low-density amorphous InGaZnO4 (5.53 g/cm³) with one O atom replaced by N, first coordination shell of the O site before defect formation: Zn 1.82 Å, Ga 1.90 Å, In 2.21 Å, In 2.49 Å by HSE06 (relaxed in HSE06) (remark: a learned potential made the glass; not checked against measurements, and a related check on crystals missed; the RPA puts such levels lower in energy; one site in one model) => transition level below conduction band (+1/-1) 1.52 eV